Computed values

Within HSE03, BaSrTi₂O₆ (barium strontium titanium oxide) [P4/mmm, No. 123] is found to have a theoretical band gap of 3.00 eV. Experimentally, Ba0.5Sr0.5TiO3 (alloy, Pm-3m) has an optical gap of 3.05 eV (film, spin-coated at 5500 rpm on Si, annealed at 850 C, Tauc plot from reflectance).

MnHgS2 [P-4m2] was studied in DFT-PBE (remark: not the ground state), where its density equals 5.474 g/cm³, its mean distance to the nearest neighbour equals 2.468 Å, its lattice constant a equals 4.101 Å, its lattice constant c equals 5.766 Å and its mean distance from the Mn site to its 4 nearest neighbours equals 2.426 Å.

WSO6 [P4/mmm] was studied in DFT-PBEsol, where its density equals 5.391 g/cm³, its mean distance to the nearest neighbour equals 1.760 Å, its lattice constant a equals 3.700 Å, its lattice constant c equals 7.018 Å and its mean distance from the S site to its 6 nearest neighbours equals 1.770 Å.

Within MACE-MPA-0 (machine-learned potential), YNbSe₄ (yttrium niobium selenide) [P4̄m2, No. 115] (remark: doubtful; without LO-TO splitting) is found to have a top optical phonon of 178 cm-1.